Simulation summary

crystal & system & theory & remark & shift of the vacuum level from the unmodified surface (against the potential deep in the slab) [eV] \\
\hline
GaN(0001) (0.75 ML NH2 and 0.25 ML NH3 filling the Ga top sites) + 5.7 HCl adsorbed per nm² & simulation cell with a 1.05 nm² cross-section parallel to the surface & RPBE//r²SCAN+rVV10 & a rebuilt layer, which a real surface needn't reach; the polar slab has an unscreened field & 1.28 \\